Simulation summary

According to PET-OMAD-S+D3(BJ) (machine-learned potential), orthorhombic Al1 Ga2 P3 in Cmc21 has an E_f of -0.4 eV/atom.
At the r²SCAN level, orthorhombic Mn1 Ta1 V2 in Immm shows an E_f of -0.1 eV/atom.
At the r²SCAN+SOC level, Y6Zn2AlIn3 in I4mm shows an E_f of -0.5 eV/atom.
At the PET-OMat-S (machine-learned potential) level, hexagonal Ag1 Al1 C2 V4 in P-6m2 shows an E_f of -0.4 eV/atom.
According to optB86b-vdW, tetragonal Mg1 Rh2 W1 in P4/mmm (remark: doubtful: it includes the strain energy of another functional's geometry) has an E_f of -0.3 eV/atom.
At the PBEsol level, tetragonal Ga2 Mg1 Ti1 in P4/mmm shows an E_f of -0.4 eV/atom.
According to r²SCAN+D3(BJ), HfPtS2Se2 in P3m1 has an E_f of -1.1 eV/atom.
According to SCAN, monoclinic Ge1 Sb1 Te3 in P21/m (remark: doubtful: it includes the strain energy of another functional's geometry) has an E_f of 0.0 eV/atom.
According to r²SCAN, orthorhombic C1 Ge3 Pb2 Zr2 in Pmm2 has an E_f of 0.4 eV/atom.
According to PET-OMAD-S (machine-learned potential), tetragonal Ru2 Si1 W1 in P4/mmm has an E_f of -0.4 eV/atom.
According to PBEsol, TlPbTeCl in R3m has an E_f of -0.6 eV/atom.
According to r²SCAN+D4, rhombohedral K4 Sb2 Zn1 in R-3m has an E_f of -0.5 eV/atom.
According to PET-OMat-S (machine-learned potential), trigonal S2 Se2 Sn1 V1 in P-3m1 (remark: doubtful: it includes the strain energy of another functional's geometry) has an E_f of -0.5 eV/atom.
At the PET-MAD-S 1.6 (machine-learned potential) level, Cs2Rb2Au2AsP in Pm shows an E_f of -0.6 eV/atom.
According to r²SCAN, rhombohedral Al1 Bi1 Cd1 S1 in R3m has an E_f of -0.4 eV/atom.
At the PBEsol level, W2Mo2SiGe7 in I4mm shows an E_f of -0.2 eV/atom.
At the PET-MAD-S 1.6 (machine-learned potential) level, rhombohedral C2 Hf1 Nb2 in R-3m shows an E_f of -0.8 eV/atom.
According to optB88-vdW, orthorhombic Ge3 Hf2 Mn3 Sc1 in Amm2 (remark: doubtful: it includes the strain energy of another functional's geometry) has an E_f of -0.5 eV/atom.
At the PBEsol level, MgIrRhAl in F-43m shows an E_f of -0.7 eV/atom.
At the r²SCAN level, tetragonal Cd2 Cu1 Ga1 S4 in I-4 shows an E_f of -0.8 eV/atom.
According to vdW-DF, tetragonal Ga1 Hf1 Ir2 in I4/mmm (remark: doubtful: it includes the strain energy of another functional's geometry) has an E_f of -0.8 eV/atom.
According to PET-MAD-S 1.6+D3(BJ) (machine-learned potential), triclinic Al1 Na1 P2 S2 Se4 in P1 has an E_f of -0.7 eV/atom.
According to r²SCAN+D4+SOC, Sr2CdAs2 in Cmc21 (remark: doubtful: it includes the strain energy of another functional's geometry) has an E_f of -1.1 eV/atom.
At the LDA level, CaPt2GaGe in I4mm shows an E_f of -0.8 eV/atom.